Calculated properties

| crystal | symmetry | case | theory | remark | result |
|---|---|---|---|---|---|
| ordered Ge0.25Si0.75O2 | P3 | ε_biax = +2.4% in the (0001) plane, all other strains zero | AM05 | - | energy relative to the unstrained cell 4.439 meV/atom; mean in-plane stress, positive in tension 1.805 GPa |
| beta-gallium monoselenide | P6_3/mmc | biaxial ε_∥ = +2.4%, (0001) plane | LDA | - | energy relative to the unstrained cell 9.414 meV/atom; mean in-plane stress, positive in tension 2.667 GPa |
| 4H-carborundum | - | biaxial ε_∥ = +4.5%, (0001) plane | PBEsol | - | energy relative to the unstrained cell 70.46 meV/atom; mean in-plane stress, positive in tension 22.12 GPa |
| Co1 Mg1 O2 | Pmc2_1 | ε_biax = -2.25% in the (001) plane, all other strains zero | PBEsol | doubtful | energy relative to the unstrained cell 11.96 meV/atom |